Computed values

CuAu-type CuGaSe2 by HSE06 => net magnetic moment μ 0.00 μB/atom
LiVFeGe in F-43m by r2SCAN => net magnetic moment μ 0.00 μB/atom
ScNb3O6 in R-3c by HSE06 => calculated band gap 1.94 eV
Li3InBi2 in I-42d by r2SCAN+rVV10 => modulus of rigidity 19 GPa, tensile modulus 47 GPa
Bi2Ge3Se6 in P21 by r2SCAN+D4 => formation energy per atom -0.28 eV per atom
Si3As4O12 in C2 by r2SCAN => formation energy per atom -2.06 eV per atom
YGeAsO6 in P312, temperature: 300 by r2SCAN => r2SCAN-BTE phonon thermal conductivity at 300 K, maximised over all directions 16.54 W/(m·K), r2SCAN-BTE orientationally averaged lattice thermal conductivity at 300 K in the isotopically pure limit 15.01 W/(m·K), four-phonon contribution to the total scattering rate of heat-carrying phonons at 300 K (BTE, r2SCAN) 2.8 %, Λ at κ_cum/κ_L = 0.5 (r2SCAN phonon BTE, 300 K) 41.0 nm, r2SCAN phonon thermal conductivity in the a direction at 300 K from Boltzmann transport theory 16.54 W/(m·K), b-axis κ_l at T = 300 K obtained by solving the BTE with the r²SCAN functional 16.54 W/(m·K)
Nd3Ni2TaO9 in P2_1/c by r2SCAN => volume 12.2 Å³ per atom
AgZn2AlTe4 (001) surface in I-42m by r2SCAN => surface energy 0.36 J/m2
Sc2GeSe4 in R-3m by r2SCAN+D4 => modulus of rigidity 22 GPa, tensile modulus 54 GPa
BS in R-3m, temperature: 300 by r2SCAN+rVV10 => four-phonon contribution to the total scattering rate of heat-carrying phonons at 300 K (BTE, r2SCAN) 2.5 %, Λ at κ_cum/κ_L = 0.5 (r2SCAN phonon BTE, 300 K) 261.1 nm
Sr2PaP3 in C2/c by DD-RSH-CAM with spin-orbit coupling => calculated band gap 1.10 eV